Calculated properties

With a mean-field microkinetic model on rev-vdW-DF2 (worse than guessing on published processes), we obtain for thermal atomic layer deposition of Ni on Ni(111) using Ni(iPr-dad)2 followed by CH3CH(CH3)OH (doses: 10 Pa for 2 s then 100 Pa for 10 s, with 5 s purges, iPr-dad: 1,4-diisopropyl-1,4-diazabutadiene) (remark: this model missed its lab check; may miss an oxide, with no Hubbard U; the model has no sink for the precursor's carbon, so any that stays limits growth; no growth of Ni, with solid C favoured; that may be false, as this functional puts deposition too far uphill) a net GPC (Ni, 100 °C) of 0.00 atoms/nm², a net GPC (Ni, 200 °C) of 0.00 atoms/nm², a net GPC (Ni, 300 °C) of 0.00 atoms/nm² and a net GPC (Ni, 400 °C) of 0.00 atoms/nm².